{"formula": "K₂PtSeS", "sg": "C2/c, #15", "xc": "DFT-PBEsol", "total (electronic + ionic) dielectric constant": 10.2}
{"formula": "CsSbSTe", "sg": "R3m", "xc": "DFT-PBEsol", "total (electronic + ionic) dielectric constant": 50.0}
{"formula": "Na₂Li₂CaP₂", "sg": "R-3m, #166", "case": "-2.4% uniaxial strain along [1-100]", "xc": "DFT-PBEsol", "remark": "doubtful", "total (electronic + ionic) dielectric constant": 15.7}
{"formula": "Mg₂SnGeO₆", "sg": "R3, #146", "xc": "DFT-r2SCAN", "total (electronic + ionic) dielectric constant": 10.3}
{"formula": "KNaO₆At₂", "sg": "R3, #146", "xc": "DFT-PBEsol", "remark": "doubtful", "total (electronic + ionic) dielectric constant": 26.7}
{"formula": "BeCd4Se5", "sg": "I-4", "case": "at 2 GPa", "xc": "DFT-r2SCAN", "total (electronic + ionic) dielectric constant": 9.5}
{"formula": "scheelite-type barium tungstate", "case": "+2% biaxial strain in the (001) plane", "experiment": "unstrained BaWO4 (I41/a): static permittivity = 8.2 (ceramic, microwave)", "xc": "DFT-r2SCAN", "total (electronic + ionic) dielectric constant": 9.0}
{"formula": "BaZnO2", "sg": "P3121", "case": "-1.2% uniaxial strain along [0001]", "xc": "DFT-r2SCAN", "total (electronic + ionic) dielectric constant": 13.4}
{"formula": "MgHgS2", "sg": "R3m", "xc": "DFT-PBEsol", "remark": "doubtful", "total (electronic + ionic) dielectric constant": 12.4}
{"formula": "K2In2SiGe3O12", "sg": "P1", "xc": "DFT-r2SCAN", "total (electronic + ionic) dielectric constant": 7.6}
{"formula": "Sr2ThLi2S5", "sg": "C2/m", "xc": "DFT-PBEsol", "total (electronic + ionic) dielectric constant": 14.7}
{"formula": "SiGeO₄", "sg": "I-4, #82", "xc": "r2SCAN+D3(BJ)", "total (electronic + ionic) dielectric constant": 4.4}